Simulation summary

Crystal & Case & Functional & Remark & Stable charge state throughout the Si band gap [e] \\
\hline
normal Si-Si bond close to the Si(001)/SiO$_2$ interface in model 2 & 1.9 Å on the Si side of interface 1, site with 2 O and 2 Si bonded neighbours & HISS & one site in one model; shallow levels aren't counted & 0.00 \\